Simulation summary

| Compound | Symmetry | System | Theory | Calculated band gap [eV] | measured |
|---|---|---|---|---|---|
| Hg2TaS2 | R-3m | - | vdW-DF-cx | 0.00 | - |
| TaO2(CNO) | C2/m | - | r2SCAN+rVV10 | 2.23 | - |
| Pb3Po2Se | P-3m1 | start: r²SCAN | GW (G₀W₀@r2SCAN) | 0.75 | - |
| Th2GeO2 | I4/mmm | - | r2SCAN meta-GGA | 0.00 | - |
| SrAl2Si | Cmcm | - | r2SCAN+rVV10 | 0.00 | - |
| KCe(BO3)(TeO3) | R3 | - | r2SCAN+rVV10 | 1.74 | - |
| Bi4SnSe7 | P-3m1 | - | HSE06 hybrid DFT | 0.74 | - |
| CsHg2InF6 | I-4 | - | HSE06 hybrid DFT | 3.61 | - |
| Rb2NbO2N | Cmce | - | HSE06 hybrid DFT | 4.11 | - |
| LuZn2 | Imma | - | r2SCAN+rVV10 | 0.00 | - |
| NaI | P63/mmc | - | DD-RSH-CAM with spin-orbit coupling | 5.75 | NaI (rock salt, Fm-3m): band gap = 5.9 eV (mostly low-temperature values) |
| ScOCl | R-3m | - | vdW-DF3-opt2 | 3.46 | - |